Compound; Symmetry; System; Functional; Remark; Result
Ca2Ni6Cu3Ag; Imm2, #44; ε_[001] = -0.75%, uniaxial; PBEsol; -; "N(E) within ~0.4 eV of EF 0.988 states/eV per atom; elastic strain energy 0.385 meV/atom; axial stress under uniaxial loading (tensile positive) -1.155 GPa"
Y3Pd2Al7; R-3m, #166; ε_[0001] = +1%, uniaxial; PBEsol; -; "N(E) within ~0.4 eV of EF 0.488 states/eV per atom; elastic strain energy 0.844 meV/atom; axial stress under uniaxial loading (tensile positive) 1.636 GPa"
Nb4CuTe8; F-43m, #216; same cell size and shape as V4CuTe8; PBEsol; -; "N(E) within ~0.4 eV of EF 0.736 states/eV per atom; polycrystalline shear modulus in the Voigt-Reuss-Hill approximation 25.55 GPa; VRH Young's modulus 70.51 GPa; elastic stiffness coefficient c11 128.4 GPa; elastic stiffness coefficient c12 82.12 GPa; elastic stiffness coefficient c44 27.32 GPa"
Sr4WSnO8; P4/mmm, #123; ε_[100] = +1.5%, uniaxial; EV93; -; N(E) within ~0.4 eV of EF 0.202 states/eV per atom
Ag2Te2O7; Imma, #74; (001)-plane biaxial strain: +0.75%; PBEsol; doubtful: the average over energy may be far from the value at the Fermi level itself, and can even change the other way; N(E) within ~0.4 eV of EF 0.328 states/eV per atom
BaFeO2H; P4/mmm, #123; all spins aligned parallel; PBEsol; -; "N(E) within ~0.4 eV of EF 0.425 states/eV per atom; spin polarization near the Fermi level -49.64 %; maximum local spin moment 2.486 Bohr magnetons"
Zr5CrN6; C2/m, #12; -; LDA; not the ground state; "N(E) within ~0.4 eV of EF 0.415 states/eV per atom; spin polarization near the Fermi level 16.58 %; maximum local spin moment 2.263 Bohr magnetons"
W2Re2S7Te; Pm, #6; -; r2SCAN+rVV10; -; N(E) within ~0.4 eV of EF 0.447 states/eV per atom
Sr4CoNi3Ga8; Cm, #8; -; LDA; -; N(E) within ~0.4 eV of EF 0.570 states/eV per atom
NbIrSi; Pnma, #62; -; MS1; -; N(E) within ~0.4 eV of EF 0.336 states/eV per atom
Sr4Al2C; I41/amd, #141; same cell size and shape as Sr4In2C; r2SCAN; -; N(E) within ~0.4 eV of EF 0.857 states/eV per atom
VAu2; Cmcm, #63; (010)-plane biaxial strain: +1.2%; PBEsol; -; "N(E) within ~0.4 eV of EF 0.941 states/eV per atom; maximum local spin moment 1.903 Bohr magnetons; elastic strain energy 4.960 meV/atom; mean in-plane normal stress in the tension-positive convention 3.895 GPa"
Ta2Sn3Te10; P-3m1, #164; -; LDA; -; N(E) within ~0.4 eV of EF 0.582 states/eV per atom
Ir2CoPt; P4mm; spins 90° spiral; LDA; -; "N(E) within ~0.4 eV of EF 1.282 states/eV per atom; maximum local spin moment 0.940 Bohr magnetons"
C18H12CuS12; P-1; -0.75% biaxial strain in the (010) plane; HSE06+D3(BJ); -; "N(E) within ~0.4 eV of EF 0.111 states/eV per atom; elastic strain energy 0.155 meV/atom; mean in-plane normal stress in the tension-positive convention -0.287 GPa"
Pb4Si7C; Pm, #6; same cell size and shape as Sn4Si7C; SG4; -; N(E) within ~0.4 eV of EF 0.232 states/eV per atom
Mo2Re2S7Se; P3m1, #156; under 1.5 GPa pressure; HSE06+D3(BJ); -; N(E) within ~0.4 eV of EF 0.371 states/eV per atom
WSb2; Pnnm, #58; -; PBEsol; -; N(E) within ~0.4 eV of EF 0.748 states/eV per atom
Mo2As2P; Imm2, #44; Imm2 ordered phase, 30% dissimilar pairs; MVS; -; N(E) within ~0.4 eV of EF 0.243 states/eV per atom
Mg5Ir6Al; Immm, #71; -; AM05; -; N(E) within ~0.4 eV of EF 0.715 states/eV per atom
Mo2ZrSnS8; P2/m, #10; -; LDA; -; N(E) within ~0.4 eV of EF 0.491 states/eV per atom
GeSn3S6Te2; P3m1, #156; applied [11-20]–[1-100] shear of +3.38%; HSE06+D3(BJ); doubtful: the average over energy may be far from the value at the Fermi level itself, and can even change the other way; N(E) within ~0.4 eV of EF 0.176 states/eV per atom
NbVIr10; C2/m; on the lattice of ZrNbIr10; r2SCAN; -; "N(E) within ~0.4 eV of EF 0.713 states/eV per atom; polycrystalline shear modulus in the Voigt-Reuss-Hill approximation 188.7 GPa; VRH Young's modulus 463.8 GPa; νH 0.229; longitudinal wave velocity of the polycrystalline aggregate 5.288 km/s; polycrystalline transverse sound velocity 3.134 km/s"
HfZr7Si8; Cm; -; TM; -; N(E) within ~0.4 eV of EF 0.306 states/eV per atom
Nb7W6O30; P3, #143; -; r2SCAN+rVV10; -; N(E) within ~0.4 eV of EF 0.362 states/eV per atom
MnFePtNi; Pmmm, #47; -; MS2; -; "N(E) within ~0.4 eV of EF 0.648 states/eV per atom; maximum local spin moment 3.497 Bohr magnetons"
Pt2P; I4/mcm; on the lattice of Ni2P; AM05; -; N(E) within ~0.4 eV of EF 0.402 states/eV per atom
CoAuAgIn; I-4m2, #119; under 1.5 GPa pressure; AM05; -; "N(E) within ~0.4 eV of EF 0.810 states/eV per atom; maximum local spin moment 1.159 Bohr magnetons"
Cu2HgPbS3Se; P1, #1; P1 ordered phase, 67% dissimilar pairs; r2SCAN; -; "N(E) within ~0.4 eV of EF 0.404 states/eV per atom; ΔE vs. Cm order -8.420 meV/atom"
W6Mo3Cr3C7N5; P1, #1; (001)-plane biaxial strain: -0.5%; PBEsol; -; "N(E) within ~0.4 eV of EF 0.320 states/eV per atom; elastic strain energy 1.188 meV/atom; mean in-plane normal stress in the tension-positive convention -4.014 GPa"
SnAu2H8; P-1; -0.8% uniaxial strain along [100]; rev-vdW-DF2; doubtful: the average over energy may be far from the value at the Fermi level itself, and can even change the other way; N(E) within ~0.4 eV of EF 0.058 states/eV per atom
Mg3Y2CuAu; C2, #5; atomic ordering with C2 symmetry; optB88-vdW; -; N(E) within ~0.4 eV of EF 0.619 states/eV per atom